Computed values

| Crystal | Space group | Case | Method | Remark | Result |
|---|---|---|---|---|---|
| Co3Ni | Pm-3m | at 4.5 GPa | r²SCAN+SOC | - | density of states N(E) averaged over approximately E_F ± 0.2 eV 0.781 states/eV per atom; maximum local spin moment 1.916 μB; largest orbital moment magnitude on any atom 0.070 μB |
| Mo2N | P63/mmc | - | LDA | - | density of states N(E) averaged over approximately E_F ± 0.2 eV 0.810 states/eV per atom |
| Br2HgO2SnSr | Cm | - | PBEsol | without LO-TO splitting | highest-frequency Γ mode without LO–TO splitting 539 cm⁻¹ |
| LiY2AuO2Te2 | P-4m2 | +1.6% uniaxial strain along [100] | PET-OMat-S (machine-learned potential) | without LO-TO splitting | highest-frequency Γ mode without LO–TO splitting 456 cm⁻¹ |